Computed values

1. trigonal La2O3 (0001) on Au2O3 (010): r2SCAN+rVV10 with HSE06 band edges barrier height for holes going from the film to the substrate -0.329 eV, barrier height for electrons going from the substrate to the film 2.44 eV
2. cubic GaN (110) on RuTe2 (110), lattice match 2: r2SCAN+rVV10 with HSE06 band edges barrier height for holes going from the film to the substrate -1.01 eV, barrier height for electrons going from the substrate to the film 1.30 eV
3. Fd-3m MgSc2S4(100) on Pnma BaCO3(101): r2SCAN+rVV10 with HSE06 band edges barrier height for holes going from the film to the substrate 1.05 eV, barrier height for electrons going from the substrate to the film -2.61 eV
4. P63mc ZnO(11-20) on R-3m CdCN2(11-20): r2SCAN+rVV10 with HSE06 band edges barrier height for holes going from the film to the substrate -0.139 eV, barrier height for electrons going from the substrate to the film -1.21 eV
5. CaF2 (111) on SrAu2O4 (110): r2SCAN+rVV10 with HSE06 band edges barrier height for holes going from the film to the substrate -3.20 eV, barrier height for electrons going from the substrate to the film 3.16 eV
6. R-3 ZnTiO3(0001) on P63/mmc MoS2(0001): r2SCAN+rVV10 with HSE06 band edges barrier height for holes going from the film to the substrate -0.553 eV, barrier height for electrons going from the substrate to the film 2.76 eV
7. Ca3SiO (110) on Pd3P2S8 (0001): r2SCAN+rVV10 with HSE06 band edges barrier height for holes going from the film to the substrate 2.12 eV, barrier height for electrons going from the substrate to the film 0.146 eV
8. Fd-3m Ge(110) on Cc Cu2GeSe3(010): r2SCAN+rVV10 with HSE06 band edges barrier height for holes going from the film to the substrate 0.379 eV, barrier height for electrons going from the substrate to the film 0.566 eV